Computed values

With B3LYP-D4/C-PCM with 12 explicit outer waters, we obtain for the aqueous [YF4(H2O)3]⁻ ion (capped trigonal prismatic, singlet) an Y–F bond length (avg.) of 2.216 Å, an average Y–OH₂ bond length of 2.448 Å, a number of H-bonds donated by the solute to the outer waters of 6 and a number of hydrogen bonds donated to the solute by outer-shell water molecules of 10.
With transition-state theory on optB88-vdW//r2SCAN+rVV10, we obtain for the reaction [C4H10O2Si]H* + MoCl5 → [C4H10O2Si]MoCl4* + HCl at a full inhibitor layer of butyltrihydroxysilane (bound by Si(nBu)(OH)3 + H* → SiC4H11O2* + H2O; 2.8 per nm²) on amorphous SiO2 with 4.1 OH per 100 Å² of surface (1.45 nm² cell, gas at 10 Pa) (remark: not checked against measurements; one patch of a glass that a learned potential made; the separated products may be too high; the slab has a lower form; with estimated vibrations) an Arrhenius activation energy for desorption of the gaseous product at 400 °C of 0.31 eV and a lg(k_des/s⁻¹) for gaseous product desorption, T = 400 °C of 12.0.
Calculations on a C dopant on an O site paired with a F dopant on an O site in m-HfO2 (charge 0, spin 1/2, on the O site with 4 Hf at a mean 2.20 Å and the O site with 3 Hf at a mean 2.08 Å, about C1 symmetry, nucleus: O with 4 Hf at 2.13 to 2.27 Å, 2.75 Å from the atom with the most spin) with DD-PBE0 on HSE06 geometries (remark: this charge is never the stable one; the sign means little, as η is near 1) yield a ¹⁷O nuclear quadrupole coupling e²Qq/h of -0.65 MHz.
With PBEsol in Quantum ESPRESSO on r2SCAN+rVV10 geometries, we obtain for a shorted capacitor of wurtzite AlN (0001) between Ti-ended TiB2(0001) electrodes (8 cation planes thick, AlB2-type TiB2 strained to fit the film, abrupt single-domain model) (remark: not checked against measurements) an electric field across the film thickness (negative when opposing the polarisation) of 10.8 MV/cm.
Calculations on the reaction Si-C + NH3 → Si-NH2 + H-C of one molecule with one Si-C bond in organosilicate glass (SiCOH) with CH2 as a quarter of its bridges (modelled as Si32C16O48H32) (at one 1.87 Å bond picked as typical, with the attacked Si bonded to 2 O and 2 C, and the leaving C to 2 H and 2 Si at angles of 109°, 110° and 111° to the bond) with r2SCAN+rVV10 (remark: barely checked against measurements; the glass is a bond-switching model; probably about 0.2 eV too low, to judge by coupled cluster on molecules) yield a transition-state energy relative to the gas-phase molecule and pristine glass of 2.26 eV and a transition-state energy above the molecule's lowest state beside the bond of 2.68 eV.
Calculations on the gas-phase DEA reaction HfOCl2 + e⁻ → HfOCl + Cl⁻ with B2GP-PLYP-D3(BJ)//ωB97X-D3(BJ) (remark: not checked against measurements) yield a thermochemical reaction threshold ΔE(0 K) of 1.43 eV.
With scalar-relativistic r2SCAN, we obtain for a free pair of neutral germanium and tungsten atoms (lowest electronic state found, the interaction energy over the bare nuclei's repulsion) (remark: not checked against measurements) a V(r)/[Z₁Z₂e²/(4πε₀r)] at a separation of 0.8 Å of 0.0110 and a V(r)/[Z₁Z₂e²/(4πε₀r)] at a separation of 0.9 Å of 0.00753.
Calculations on Cd on Ru's site at the top of the slip by 1/3[1-100] on (0001) in Ru in P63/mmc with DFT-r2SCAN yield a Bader charge of Cd at the site nearest the fault plane of 0.25 e, a nearest-neighbor distance of Cd on the site nearest the fault plane of 2.693 Å, a Bader charge on Cd in the bulk-like region far from the fault of 0.26 e, a distance between Cd and its closest neighboring atom, far from the fault of 2.722 Å and a relaxation volume Ω_rel in the bulk-like region distant from the fault of 4.8 Å^3.
Calculations on the surface reaction CHNH2* → NH2* + CH* on the Si termination of TiSi(210) indexed with b < c < a with RPBE//rev-vdW-DF2 yield an activation barrier relative to the adsorbed reactant of 1.05 eV.
With DFT (LDA), we obtain for lanthanum-substituted HfO2 in the polar oIII phase (Pca2_1, 12.5 cat.% dopant aggregated on neighboring cation sites, compensated by V_O on 3.12% of the O sublattice) (stress-free, Hf28La4O62 cell, single domain, axis 1 the long one and 3 along the polarization as counted from fluorite) (remark: not checked against measurements; the polar phase is strongly distorted) a piezoelectric modulus e31 of -0.08 C/m², a piezoelectric modulus e32 of -1.81 C/m², a piezoelectric modulus e15 of 0.56 C/m² and a piezoelectric modulus e24 of 3.43 C/m².
Calculations on an H atom (of a hydroxyl; nearest O at 0.979 and 1.76 Å; its O has In at 2.10 Å (which has 5 O), In at 2.15 Å (6 O)) at interstitial H (charge -1; as a hydroxyl; nearest metals Ga at 2.5 Å, In at 2.6 Å, Ga at 2.7 Å, In at 2.7 Å and In at 3.5 Å) in indium gallium oxide (amorphous, 1 In per 2 Ga) with HSE06 on r2SCAN geometries (remark: such values missed their lab check, which had only other elements; a learned potential made the glass; metals trap two of the electrons, and in HSE06 such forms are almost never as stable as charge +1; includes a lasting rearrangement of the glass) yield a C_Q(²H) of 0.243 MHz and an EFG asymmetry parameter η of 0.10.
With B2GP-PLYP-D3(BJ)//ωB97X-D3(BJ), we obtain for the gas-phase dissociative ionization e⁻ + V(NEtMe)3 → V(NEtMe)2 + NEtMe⁺ (rearranged) + 2 e⁻ (remark: not checked against measurements) a thermochemical reaction threshold ΔE(0 K) of 8.37 eV.
In experiments on NiAl (Pm-3m), the formation enthalpy is -118 kJ/mol. Calculations on B2 NiAl with RPA@PBEsol//rev-vdW-DF2 (remark: not checked against measurements; counts from a ferromagnet, for which the RPA is doubtful) yield a formation energy per atom of -0.61 eV atom⁻¹.
Calculations on gaseous BCl(NEtMe) (name: chloro(ethylmethylamido)boron) with binary-encounter-Bethe (BEB) theory on Hartree-Fock orbitals with an ωB97M-V threshold (remark: not checked against measurements) yield a total electron ionization (EI) cross-section maximum of 14.8 Å² and an E(σ_max) for electron-impact ionization of 74 eV.
Calculations on an oxygen vacancy in a TiN(001)/m-HfO2(010)/TiN(001) electrode stack (2.2 Å from the electrode's outer plane at interface 2, at a site bonded to 4 Hf + 1 Ti, 9.4×10¹³ per cm²) with DFT-PBEsol (remark: one site in one model; only its sign was checked against measurements) yield an electron barrier shift (positive for an increase in effective work function) of 0.05 eV.
With DFT-r2SCAN, we obtain for an In atom (bonded to 5 O; 2.95 Å from the defect) at an O vacancy holding two H (charge +2; as one H on metal and a hydroxyl; the missing O was bonded to 4 In; nearest metals In at 2.0 Å, In at 2.3 Å, In at 2.4 Å, In at 2.7 Å and In at 3.6 Å) in amorphous In-Ga-Zn-O (In:Ga:Zn = 2:1:1) (remark: such values missed their lab check, which had only other elements; a learned potential made the glass) a ¹¹⁵In NMR quadrupolar coupling parameter C_Q of 173 MHz and an EFG asymmetry parameter η of 0.88.